DFT results

α-cristobalite SiO2(101) with a single-silanol density of 4.9 nm⁻², band of the skeletal bend at C bonded to O and Ru (mixed with the skeletal bend at Ru bonded to seven C and O; the 3rd highest in wavenumber of 3 such; one mode per cell) at the reacting site before the step O-Ru(C5H5)(CO)2* + H2O → O-Ru(OH)(CO)2* + CpH (earlier: RuCpEt(CO)2 binds at O-H and loses Et as C2H6), 1.6 nm² supercell | r2SCAN+rVV10 (remark: such values missed their lab check in r2SCAN+rVV10) | harmonic wavenumber 452 cm-1 | harmonic wavenumber with D in place of H 452 cm-1
amorphous InGaZnO4 with 6.9 OH/nm², band of the Ga-O stretch of OH bonded to Ga (one mode per cell) at the reacting site before the step O-Si(SiCl3)Cl2* + H2O → O-Si(SiCl3)Cl(OH)* + HCl (earlier: Si2Cl6 binds at O-H and loses Cl as HCl; SiCl3 = trichlorosilyl), 1.2 nm² supercell | r2SCAN+rVV10 (remark: such values missed their lab check in r2SCAN+rVV10; one small patch, and a learned potential made the glass) | harmonic wavenumber 632 cm-1 | harmonic wavenumber with D in place of H 599 cm-1
β-Si3N4(0001) with 6.0 NH2 and 6.0 NH per nm², gain peak (mostly the N-H stretch of hydrogen-bonded NH bonded to Mo and Si) in the infrared difference spectrum (after less before, reacting groups only, field normal to the surface, 20 cm-1 line width) of the step N-H* + Mo(NtBu)2(NMe2)2 → N-Mo(NtBu)2(NMe2)* + HNMe2, 1.5 nm² cell | r2SCAN+rVV10 (remark: such values missed their lab check in r2SCAN+rVV10; the product may have lower forms) | harmonic wavenumber 3341 cm-1
hafnium zirconate in Pc, Hf-site Si next to O-site N, polar orthorhombic phase, Hf and Zr in alternate (001) planes, charge -1, at a 4-fold site of O, C1 symmetry, local vibrational mode: the 2nd highest of 3 | DFT (r2SCAN) (remark: its lab check passed, but had no case like this) | harmonic wavenumber 898 cm-1 | harmonic wavenumber (³⁰Si in place of ²⁸Si at the defect's Si) 887 cm-1 | harmonic wavenumber (¹⁵N in place of ¹⁴N at the defect's N) 897 cm-1
diamond-cubic Ge in Fd-3m, P on Ge's site next to S on Ge's site, at the measured lattice, charge +1, C3v symmetry, local vibrational mode: the highest of 2, 2-fold degenerate | DFT (PBEsol) | harmonic wavenumber (64-site cell, one k-point) 338 cm-1
clean W(110), band of the scissor of CH2 bonded to C and Ru (mixed with the C-C stretch of CH2 bonded to C and Ru; 2 modes per cell) at the reacting site after the step Ru(dmbd)(CO)3 → Ru(dmbd)(CO)2* + CO* (dmbd = 2,3-dimethylbutadiene), 1.1 nm² supercell | rev-vdW-DF2 (remark: such values missed their lab check in r2SCAN+rVV10; the product may have lower forms) | harmonic wavenumber (intensity-weighted mean) 1467 cm-1
zinc-blende InP in F-43m, P on In's site next to a vacancy of In, charge -1, Cs symmetry, local vibrational mode: the highest of 10 found about its light atoms, mainly a stretch of P-P | HSE06 at r2SCAN's lattice (remark: further local modes may be missing) | harmonic wavenumber (64-site cell, one k-point) 428 cm-1
Ru(0001) with a (2×2) O adlayer at quarter-monolayer coverage in hcp hollows, band of the rock of CH3 bonded to Ru (2 modes per cell) at the reacting site after the step Pt(MeCp)Me3 → Pt(MeCp)Me2* + Me*, 1.0 nm² supercell | r2SCAN+rVV10 (remark: such values missed their lab check in r2SCAN+rVV10; the product may have lower forms) | harmonic wavenumber (intensity-weighted mean) 683 cm-1 | harmonic wavenumber with D in place of H 504 cm-1
hydroxylated alpha-Al2O3 (0001) carrying 15.3 × 10¹⁴ bridging OH/cm², band of the bend of OH bonded to two Al (mixed with the Al-O stretch of O bonded to two Al and Zn; the 3rd highest in wavenumber of 4 such; 4 modes per cell) at the reacting site after the step O-SiMe3* + ZnEt2 → O-ZnEt* + SiMe3Et (earlier: SiMe3(NMe2) binds at O-H and loses NMe2 as HNMe2), 1.4 nm² supercell | r2SCAN+rVV10 (remark: such values missed their lab check in r2SCAN+rVV10; the product may have lower forms; less sure, as it couples to atoms that were held) | harmonic wavenumber (intensity-weighted mean) 811 cm-1 | harmonic wavenumber with D in place of H 713 cm-1
clean Ir(111), band of the Ir-Si stretch of Si bonded to three C and Ir (mixed with the skeletal bend at Si bonded to three C and Ir; one mode per cell) at the reacting site before the step SiMe3* → SiMe2* + Me* (earlier: SiMe3(NMe2) dissociates at its bond to NMe2), 1.0 nm² supercell | rev-vdW-DF2 (remark: such values missed their lab check in r2SCAN+rVV10) | harmonic wavenumber 301 cm-1
clean Mo(110), band of the bend of CH bonded to two C and three Mo (mixed with the bend of CH bonded to two C, Mo and Pt; the 3rd highest in wavenumber of 4 such; 2 modes per cell) at the reacting site after the step Pt(MeCp)Me3 → Pt(MeCp)Me2* + Me*, 1.1 nm² supercell | rev-vdW-DF2 (remark: such values missed their lab check in r2SCAN+rVV10; other bonds also changed, which the equation doesn't show; the product may have lower forms) | harmonic wavenumber (intensity-weighted mean) 960 cm-1
hexagonal germanium oxide, O-site N next to O-site N, charge +1, C1 symmetry, local vibrational mode: the highest of 5, mainly a stretch of N-N | HSE06 at r2SCAN's lattice (remark: its lab check passed, but had no case like this) | harmonic wavenumber 1219 cm-1